GaF₃(01-12) (5-fold-coordinated site), ligand transfer F* + NbCl5 → Cl* + NbFCl4, which hands Cl to a top Ga atom (originally bonded to 5 F), 2.01 nm² surface cell by r2SCAN+rVV10 (remark: not checked against measurements) -> E_ads of the reactant prior to reaction (more negative = stronger binding) -1.81 eV